[ωB97M-V/SMD//B3LYP-D4 with no outer waters] aqueous [Hg(C3H2O4)2(H2O)]²⁻, distorted seesaw, singlet, ligand bound by 3 carboxyl O; ligand, in any protonation state: malonate: minimum WBI of the Hg–O bonds to the ligand's carboxyl donor atoms = 0.09, Hg–O(ligand carboxyl) Wiberg bond order (max.) = 0.32, Hg–OH₂ bond order (Wiberg) = 0.05